Calculated properties

LAK on r²SCAN geometries gives an O atom (bonded to 1 In, 1 Ga and 1 Zn; 3.74 Å from the defect) at an O vacancy holding one H (charge -1; as H on metal; the missing O was bonded to 2 In and 1 Ga; nearest metals Ga at 2.1 Å, Ga at 2.3 Å, In at 2.6 Å, In at 2.8 Å and In at 3.5 Å) in InGaZnO4 in the amorphous phase (remark: such values missed their lab check; a learned potential made the glass; it may ionize in a larger cell; metals trap two of the electrons, and in HSE06 such forms are almost never as stable as charge +1) a C_Q (e²qQ/h) of ¹⁷O of 4.03 MHz.